DFT results

- intermetallic Y2NiPdAl4 (No. 38): DFT (r2SCAN) ε1 at 633 nm -3.2, Im(ε) at 633 nm 20
- La2 Sb1 Se1 (No. 123): r2SCAN+rVV10 K0 65 GPa
- intermetallic Ca2NiZn (No. 160): r2SCAN+rVV10 R at λ = 450 nm 57 %, R at λ = 550 nm 63 %, R at λ = 633 nm 61 %, R at λ = 650 nm 62 %
- intermetallic ScNiRhIn (No. 216): DFT (r2SCAN) In 5s orbital occupancy per atom 1.2, EF-referenced center of mass of the occupied In 5s partial DOS -6.69 eV, In 5p orbital occupancy per atom 2.5, EF-referenced center of mass of the occupied In 5p partial DOS -3.26 eV
- intermetallic Sr2Cu3InSn4 (No. 115): DFT (r2SCAN) (remark: metallic, and in good metals electrons carry most of the heat) K/μ 2.32, speed of sound (longitudinal) 3.76 km/s, S-wave velocity VS 1.97 km/s, mean acoustic wave velocity 2.20 km/s, T_Debye 229 K, κph,min 0.52 W/(m·K)
- intermetallic Y2ZrIr2 (No. 71): DFT (r2SCAN) L* 78, a* value -1, b* 2, CIE 1976 a,b chroma 3
- Cl2 Cs2 Eu1 I2 (No. 139): r2SCAN+rVV10 Cs 5p orbital occupancy per atom 6.0, Cs 5p-band center vs. VBM (occupied states) -10.15 eV, Eu 5d orbital occupancy per atom 1.1, Eu 4f orbital occupancy per atom 7.0, Eu 4f-band center vs. VBM (occupied states) -0.12 eV, I 5p orbital occupancy per atom 5.6
- SrMnAs2 (P4/nmm): DFT (r2SCAN) Mn–As nearest-neighbor distance 2.54 Å, nearest-neighbour spacing d(As–As) 2.87 Å, Sr–As nearest-neighbor distance 3.20 Å
- Ca5 Si2 Te2 (No. 64): r2SCAN+rVV10 ⟨q_Bader⟩(Ca) 1.38 e, ⟨q_Bader⟩(Si) -1.92 e, ⟨q_Bader⟩(Te) -1.53 e
- intermetallic Fe4Pd15Pt (No. 123): DFT (r2SCAN) calculated fundamental gap including spin–orbit effects 0.00 eV
- Cr4 F11 O1 (No. 1): r2SCAN+U main component Vzz of the EFG tensor at O -10.7 ×10²¹ V/m², oxygen electric field gradient (EFG) asymmetry parameter 0.94, absolute value of the nuclear quadrupole coupling constant of oxygen 6.65 MHz, position of the highest-frequency peak in the oxygen NQR spectrum 1.77 MHz
- strontium manganese ruthenium arsenide (SrMnRuAs2) (No. 119): DFT (r2SCAN) formation energy -0.74 eV per atom
- La2NiMnO6 (C2/m): r2SCAN+U formation energy -2.84 eV per atom
- La2TiCo16 (R3m): DFT (r2SCAN) avg. Bader vol. (La) 19.4 Å³, avg. Bader vol. (Ti) 9.5 Å³, avg. Bader vol. (Co) 12.9 Å³
- intermetallic Pd2PbBi (No. 8): DFT (r2SCAN) R at λ = 450 nm 62 %, R at λ = 550 nm 64 %, R at λ = 633 nm 65 %, R at λ = 650 nm 66 %
- O8 P3 Rb1 (No. 147): DFT (r2SCAN) main component Vzz of the EFG tensor at Rb 4.11 ×10²¹ V/m², rubidium electric field gradient (EFG) asymmetry parameter 0.00, absolute value of the nuclear quadrupole coupling constant of rubidium 13.3 MHz, position of the highest-frequency peak in the rubidium NQR spectrum 6.63 MHz